Calculated properties

InGaZnO4 (amorphous), O atom (bonded to 1 In, 1 Ga and 1 Zn; 2.87 Å from the defect) at an O vacancy (charge 0; the missing O was bonded to 2 In, 1 Ga and 1 Zn; nearest metals Ga at 1.4 Å, In at 2.0 Å, Zn at 2.5 Å, In at 2.7 Å and Zn at 3.2 Å) | HSE06 on r²SCAN geometries (remark: such values missed their lab check; a learned potential made the glass) | NQCC C_Q for ¹⁷O: 5.34 MHz
amorphous In-Ga oxide (In:Ga = 2:1), O atom (bonded to 2 In and 2 Ga at 1.94 to 2.23 Å), defect-free, quenched sample 2 | HSE06 on r²SCAN geometries (remark: such values missed their lab check; a learned potential made the glass; the sign means little, as η is near 1) | NQCC C_Q for ¹⁷O: 1.19 MHz